Simulation summary

ωB97M-V/SMD//B3LYP-D4 predicts that the aqueous reaction of water with the SiO2 model cluster SiF3-OSiH3 that breaks the Si–O bond (1 further explicit water, in pure water, associative path) (remark: this method missed its lab check) has a relative Gibbs energy of the pre-reactive complex (25 °C, separated reactants as zero) of 17.5 kJ/mol, a free energy of intermediate 1 (adduct) at 25 °C with respect to the separated reactants of 15.2 kJ/mol, a G_rel of the 2nd TS (2 H transfers, T = 25 °C, zero at isolated reactants) of 53.3 kJ/mol, a relative Gibbs energy of the adduct INT2 (25 °C, separated reactants as zero) of 28.2 kJ/mol, a Gibbs free energy of TS3 (Si-O bond cleavage) relative to the separated reactants at 25 °C of 31.5 kJ/mol and a free energy of the product complex with respect to the isolated reactants at 25 °C of 24.8 kJ/mol.
LC-ωPBE-D3(BJ)/SMD//B3LYP-D4 predicts that OH⁻-mediated Si–N bond breaking in the Si(OH)3-NHSiH3 cluster model of silicon nitride in water (6 further explicit waters, etchant at 1 mol/L, associative path) (remark: this method missed its lab check) has a relative Gibbs energy of the pre-reactive complex (25 °C, separated reactants as zero) of -18.3 kJ/mol, a ΔG(separated reactants → TS1) for Si-O formation with 2 H transfers at 25 °C of 44.2 kJ/mol, a free energy of intermediate 1 (adduct) at 25 °C with respect to the separated reactants of 19.3 kJ/mol, a G_rel of the 2nd TS (2 H transfers, T = 25 °C, zero at isolated reactants) of 36.4 kJ/mol, a relative Gibbs energy of the adduct INT2 (25 °C, separated reactants as zero) of 13.6 kJ/mol and a free energy of the product complex with respect to the isolated reactants at 25 °C of -45.9 kJ/mol.
PBE0-D3(BJ)/SMD//B3LYP-D4 gives the aqueous cleavage of the Si-P bond of SiH2(OH)-PH2 (a cluster model of phosphorus-doped silicon) by water (helped by H3PO4) (3 further explicit waters, etchant at 1 mol/L, associative path) (remark: this method missed its lab check) a relative Gibbs energy of the pre-reactive complex (25 °C, separated reactants as zero) of 10.7 kJ/mol, a ΔG(TS1) relative to reactants at infinite separation, 2 H transfers, 25 °C of 62.2 kJ/mol, a G_rel of the first intermediate (uncleaved bond) at 25 °C, referenced to the free reactants of 54.5 kJ/mol, a Gibbs energy of the Si–O bond-forming transition state (TS2) at 25 °C measured from the reactants at infinite separation of 72.1 kJ/mol, a relative Gibbs energy of the adduct INT2 (25 °C, separated reactants as zero) of 37.8 kJ/mol and a free energy of the product complex with respect to the isolated reactants at 25 °C of -42.0 kJ/mol.
r2SCAN-D4/SMD//B3LYP-D4 predicts that the attack of H2PO4⁻ in water that splits the Si–O bond of the anionic borosilicate glass model cluster [Si(OH)3–OB(OH)3]⁻ (3 further explicit waters, etchant at 1 mol/L, associative path) (remark: this method missed its lab check; continuum solvation is poor at so high a charge) has a relative Gibbs energy of the pre-reactive complex (25 °C, separated reactants as zero) of -16.6 kJ/mol, a relative Gibbs energy of TS1 (Si-O bond forming and H transfer, 25 °C, separated reactants taken as zero) of 35.4 kJ/mol, a free energy of the adduct intermediate relative to the isolated reactants at 25 °C of 27.1 kJ/mol, a relative free energy of TS2 at 25 °C (Si-O cleavage, separated reactants taken as zero) of 29.7 kJ/mol and a free energy of the product complex with respect to the isolated reactants at 25 °C of -3.3 kJ/mol.
r2SCAN-D4/SMD//B3LYP-D4 gives aqueous-phase scission of the molybdenum–oxygen bond in MoO2(OH)-OMoO2OH (a molecular model for MoO3) by the OH⁻ ion (no further explicit waters, etchant at 1 mol/L, hydrolysis) (remark: this method missed its lab check; includes the metal's uptake of water; the metal may hold too few waters; with so few waters the separated reactants lie too high, so the etchant seems too reactive; forms with a further bridge, which can be much lower, were left out) a relative Gibbs energy of the pre-reactive complex (25 °C, separated reactants as zero) of -155.1 kJ/mol, a ΔG‡ (Mo–O cleavage, 25 °C, vs. separated reactants) of -133.3 kJ/mol and a free energy of the product complex with respect to the isolated reactants at 25 °C of -137.4 kJ/mol.
r2SCAN-D4/SMD//B3LYP-D4 predicts that Si–O bond breaking by H2O in the presence of assisting H3PO4 in aqueous solution for Si(CH2SiH3)(OH)2–OSiH3, a cluster model of a low-k film or silane monolayer (3 further explicit waters, etchant at 1 mol/L, associative path) (remark: this method missed its lab check) has a relative Gibbs energy of the pre-reactive complex (25 °C, separated reactants as zero) of 9.4 kJ/mol, a free energy of the adduct intermediate relative to the isolated reactants at 25 °C of 90.8 kJ/mol and a free energy of the product complex with respect to the isolated reactants at 25 °C of 17.8 kJ/mol.
DLPNO-CCSD(T)/CBS//B3LYP-D4 plus ωB97M-V/SMD solvation gives the reaction of F⁻ with Si(OH)3-CH2F in water that breaks the Si-C bond (cluster model of an as-made or post-plasma low-k film) (3 further explicit waters, etchant at 1 mol/L, associative path) (remark: this method missed its lab check) a relative Gibbs energy of the pre-reactive complex (25 °C, separated reactants as zero) of 13.5 kJ/mol, a free energy of the Si–F bond-forming transition state TS1 relative to the isolated reactants at 25 °C of 31.7 kJ/mol, a free energy of the adduct intermediate relative to the isolated reactants at 25 °C of 20.5 kJ/mol, a Gibbs energy at 25 °C of the second transition state, where the Si–C bond is cleaved and hydrogen is transferred, referenced to infinitely separated reactants of 127.2 kJ/mol and a free energy of the product complex with respect to the isolated reactants at 25 °C of -83.2 kJ/mol.
PBE0-D3(BJ)/SMD//B3LYP-D4 gives HF-induced Si–Si bond breaking in the water-solvated silicon model cluster SiH3-SiH3 (4 further explicit waters, etchant at 1 mol/L, associative path) (remark: this method missed its lab check) a relative Gibbs energy of the pre-reactive complex (25 °C, separated reactants as zero) of 28.2 kJ/mol, a ΔG(separated reactants → TS1) for Si-F formation with 2 H transfers at 25 °C of 83.8 kJ/mol, a free energy of the adduct intermediate relative to the isolated reactants at 25 °C of 77.9 kJ/mol and a free energy of the product complex with respect to the isolated reactants at 25 °C of -33.6 kJ/mol.
r2SCAN-D4/SMD//B3LYP-D4 predicts that H3PO4-mediated In–N bond scission in the InN model cluster In(OH)F(H2O)-NHIn(OH)2(H2O) in water (3 further explicit waters, etchant at 1 mol/L, a path on which the metal first binds the new group) (remark: this method missed its lab check; includes the metal's uptake of water; the metal may hold too few waters; forms with a further bridge, which can be much lower, were left out) has a relative Gibbs energy of the pre-reactive complex (25 °C, separated reactants as zero) of -95.6 kJ/mol, a free energy of the In–O bond-forming transition state TS1 relative to the isolated reactants at 25 °C of -74.9 kJ/mol, a G_rel of the intermediate after coordination of a new non-water ligand to the metal and before bond cleavage (25 °C, reference: separated reactants) of -109.8 kJ/mol, a ΔG(TS2, In–N cleavage + H transfer) vs. separated reactants at 25 °C of -42.5 kJ/mol and a free energy of the product complex with respect to the isolated reactants at 25 °C of -133.0 kJ/mol.
r2SCAN-D4/SMD//B3LYP-D4 predicts that Si–Si bond oxidation in SiH2(SiH3)-SiH3 (Si cluster model) by aqueous HO2⁻ (2 further explicit waters, etchant at 1 mol/L, multistep oxidation) (remark: this method missed its lab check) has a relative Gibbs energy of the pre-reactive complex (25 °C, separated reactants as zero) of 30.0 kJ/mol, a relative Gibbs energy of the intermediate (bond unbroken, 25 °C, separated reactants = 0) of 20.0 kJ/mol, a ΔG(TS2) vs. separated reactants (Si–O formation, Si–Si and O–O scission, H transfer, 25 °C) of 20.5 kJ/mol and a free energy of the product complex with respect to the isolated reactants at 25 °C of -484.8 kJ/mol.
LC-ωPBE-D3(BJ)/SMD//B3LYP-D4 gives the aqueous cleavage of the Zr-N bond of ZrF3-NH2 (a cluster model of the oxidised surface of a nitride of Zr) by HF with H3O⁺ (3 further explicit waters, etchant at 1 mol/L, its parts already together, a path on which the metal first binds the new group) (remark: this method missed its lab check; includes the metal's uptake of water; the metal may hold too few waters) a relative Gibbs energy of the pre-reactive complex (25 °C, separated reactants as zero) of -156.1 kJ/mol, a relative Gibbs energy of TS1 (Zr-F bond forming and H transfer, 25 °C, separated reactants taken as zero) of -138.4 kJ/mol, a G_rel of the intermediate after coordination of a new non-water ligand to the metal and before bond cleavage (25 °C, reference: separated reactants) of -175.4 kJ/mol, a ΔG(TS2, Zr–N cleavage + H transfer) vs. separated reactants at 25 °C of -118.9 kJ/mol and a free energy of the product complex with respect to the isolated reactants at 25 °C of -225.0 kJ/mol.
ωB97M-V/SMD//B3LYP-D4 gives silicon–oxygen bond rupture by HF2⁻ together with NH4⁺ in water for the Si(CH3)2(OH)–OSiH3 cluster representing a low-k organosilicate (3 further explicit waters, etchant at 1 mol/L, its parts already together, associative path) (remark: this method missed its lab check) a relative Gibbs energy of the pre-reactive complex (25 °C, separated reactants as zero) of 24.9 kJ/mol, a free energy of the Si–F bond-forming transition state TS1 relative to the isolated reactants at 25 °C of 73.0 kJ/mol, a free energy of the adduct intermediate relative to the isolated reactants at 25 °C of 65.2 kJ/mol and a free energy of the product complex with respect to the isolated reactants at 25 °C of 24.2 kJ/mol.